Simulation summary

With r2SCAN meta-GGA, we obtain for MgHfN2 (R-3m) (-1.5% uniaxial strain along [0001], other dimensions held) an energy relative to the unstrained cell of 3.246 meV/atom and a uniaxial stress, positive in tension of -6.017 GPa.
With PET-OMat-S (machine-learned potential), we obtain for tetragonal ScNb2Si (P4/mmm, #123) (remark: doubtful: the cell is unstable against strain in DFT) a shear modulus (Hill average) of 51.42 GPa, a Young's modulus (Hill average) of 135.9 GPa, an elastic constant C11 of 180.3 GPa, an elastic constant C12 of 148.3 GPa, an elastic constant C13 of 69.61 GPa and an elastic constant C33 of 213.6 GPa.
Calculations on cubic Sr2AlAsO6 (Fm-3m, #225) (+2% strain along [111], no Poisson relaxation) with HSE03 yield a calculated band gap of 2.72 eV.
With SevenNet-l3i5 (machine-learned potential), we obtain for Cu2MnGeS2Te2 (Fmm2) a shear modulus (Hill average) of 15.95 GPa, a Young's modulus (Hill average) of 44.15 GPa, a Poisson's ratio (Hill average) of 0.384, a longitudinal speed of sound in a polycrystal of 4.072 km/s, a transverse speed of sound in a polycrystal of 1.769 km/s and an elastic Debye temperature of 208.1 K.
Calculations on tetragonal LaPdAs (I4_1md, #109) with r2SCAN meta-GGA yield a density of states within about 0.2 eV of the Fermi level of 0.374 states/eV per atom.
Calculations on trigonal Mn2RuC6As6 (P-31m, #162) with DFT-LDA yield a net moment of 0.67 μB/atom.
With HSE06 hybrid DFT, we obtain for monoclinic MgHgS2 (Cm, #8) a calculated band gap of 2.48 eV.
With r2SCAN meta-GGA, we obtain for Sr4Zr3PbO12 (P-1) a density of 6.041 g/cm³, a mean distance to the nearest neighbour of 2.183 Å, a lattice constant a of 5.811 Å, a lattice constant b of 5.872 Å, a lattice constant c of 8.244 Å and a mean distance from Zr to its 6 nearest neighbours of 2.102 Å.
With DFT-LDA, we obtain for hexagonal TaNbC2 (P-6m2, #187) a density of states within about 0.2 eV of the Fermi level of 0.418 states/eV per atom and a mean Fermi velocity of 6.383 10⁵ m/s.
With r2SCAN meta-GGA, we obtain for orthorhombic Rb2CdI3Cl (Immm, #71) (keeping the Rb2MgI3Cl lattice) (remark: without LO-TO splitting) a top optical phonon of 315 cm-1.
With PET-OMat-S (machine-learned potential), we obtain for Heusler Co2MnGa (under uniaxial strain of +3% in the [111] direction) a lowest optical phonon at the zone centre (negative if imaginary) of 203.0 cm⁻¹.
With PBEsol+D3, we obtain for cubic KLi2P (Fm-3m, #225) a calculated band gap of 2.00 eV.
With SevenNet-0+D3(BJ) (machine-learned potential), we obtain for Sr3PbSe4 (P4/mmm) (+1% biaxial strain in the (001) plane, other dimensions held) an energy relative to the unstrained cell of 2.091 meV/atom and a mean in-plane stress, positive in tension of 1.088 GPa.
Calculations on tetragonal Ca4AsSeSCl (I-4m2, #119) with WC yield an energy of formation of -1.92 eV/atom.
With r2SCAN+SOC, we obtain for orthorhombic TaTi2W3 (Amm2, #38) a density of states within about 0.2 eV of the Fermi level of 1.210 states/eV per atom.
Calculations on tetragonal Ta8Al2SiGe (P422, #89) with HSE06 hybrid DFT yield a bulk modulus of 210 GPa.